Calculated properties

crystal & space group & system & functional & result \\
\hline
tetragonal Au4NiZn3(110) surface & #123 & thickness t = 4.4 Å & HSE06 hybrid DFT & work function 4.6 eV \\
RbKAuP & Ama2 & neutral Rb-on-Au antisite, 32-atom cell, from the pure elements & DFT (PBEsol) & formation energy 2.1 eV \\